Computed values

[HSE06] Hg3Sr (space group P6_3/mmc), substitutional Ba on the Sr site (Ba_Sr), 1 in 6 (remark: doubtful: it includes the strain energy of another functional's geometry): substitutional energy = -0.06 eV
[LDA] Ag6Ga5Zn (space group C2/m), neutral antisite Ga on the Ag sublattice (Ga_Ag) (site 2 of 2), 36-atom cell, from the pure elements (remark: doubtful: it includes the strain energy of another functional's geometry): E_form = 0.18 eV
[PET-MAD-S 1.6 (machine-learned potential)] Ag2HgSiS3Se (space group Cm), (010) surface, 7.9 Å film: E_surf = 0.29 J/m²
[HSE06] GeSc2Te4(100) (space group I-4m2), 14.6 Å film: ionisation energy = 5.02 eV
[r²SCAN] AsP3, two-dimensional (2D) nanosheet (remark: doubtful): electron affinity χ = 3.97 eV
[LDA] Mo3S6Se2Ti (space group Pmm2), neutral antisite Mo on the Ti sublattice (Mo_Ti), 48-atom cell, from the pure elements (remark: doubtful: it includes the strain energy of another functional's geometry): E_form = 0.65 eV
[MACE-MPA-0 (machine-learned potential)] C2K2MgO6 (space group R-3m), neutral Mg vacancy (V_Mg), 44-atom cell, from the pure elements: E_form = 6.30 eV
[HSE06] Pt3Y7 (space group P6_3mc), neutral C interstitial (C_i), 40-atom cell: density of states within about 0.4 eV of the Fermi energy = 1.055 states/eV per atom
[SevenNet-l3i5 (machine-learned potential)] MnNi5(010) (space group Cmmm), 5.2 Å film: E_surf = 1.99 J/m²
[HSE06] Au5Cu4 (space group I4/mmm) (remark: doubtful: it includes the strain energy of another functional's geometry): E_f = -0.06 eV/atom
[r²SCAN] Au2LaMgZn2 (space group C2/m): Debye characteristic temperature from elastic data = 164.7 K
[HSE06] ordered Mg0.25Hg0.75S0.75Se0.25(11-20) (space group R3m), 6.3 Å film: calculated smallest valence-to-conduction band gap at the same k-point = 2.029 eV
[HSE06] C3Ta5V (space group P3m1), neutral Ta vacancy (Vac_Ta) (site 3 of 5), 36-atom cell: density of states within about 0.4 eV of the Fermi energy = 0.275 states/eV per atom
[HSE06] AlAsGa6P6 (space group R3m), substitutional In on the Ga site (In_Ga) (site 3 of 6), 1 in 18 (remark: doubtful: it includes the strain energy of another functional's geometry): substitutional energy = 0.46 eV
[PET-OMAD-S (machine-learned potential)] ordered Sr0.5Ca0.5Cu2Al3 (space group P6/mmm): G_Hill = 51.48 GPa, E_Hill = 126.7 GPa, stiffness matrix element C11 = 132.7 GPa, stiffness matrix element C12 = 37.95 GPa, stiffness matrix element C13 = 51.56 GPa, stiffness matrix element C33 = 165.2 GPa
[WC] CaCoRuSi2(100) (space group I-4m2), 8.0 Å film (remark: doubtful: it includes the strain energy of another functional's geometry): E_surf = 2.15 J/m²
[r²SCAN] CsAuClF2 (space group C2/m), (100) surface, 9.4 Å film: E_surf = 0.21 J/m²
[r2SCAN+rVV10] Ni2SnSb (space group Pbcm), (100) surface, 7.9 Å film: work function Φ = 4.70 eV
[LDA] LiNa2S4Ta (space group P-42m), substitutional W on the Ta site (W_Ta), 1 in 4 (remark: doubtful: it includes the strain energy of another functional's geometry): substitutional energy = 2.49 eV
[MACE-MPA-0 (machine-learned potential)] Ca2In2NSr2(110) (space group I4_1/amd), 9.1 Å film: E_surf = 0.66 J/m²
[r2SCAN+D3(BJ)] Mo3VS6Se2 (space group P3m1), neutral S vacancy (site 3 of 6), 36-atom cell: mean radial shift ⟨Δr⟩ of the defect's first neighbours (negative if inward) = 0.015 Å, largest displacement magnitude among host-lattice atoms = 0.084 Å
[HSE06] KBiSSe (space group R3m): calculated smallest valence-to-conduction band gap at the same k-point = 2.334 eV
[optB88-vdW] Nb5Ni2V (space group P-4m2): calculated band gap Eg = 0.00 eV
[r²SCAN] GeP2Zr4 (space group P2_1/m): unit cell dimension a = 3.738 Å, b-axis lattice constant = 12.41 Å, length of lattice vector c = 6.287 Å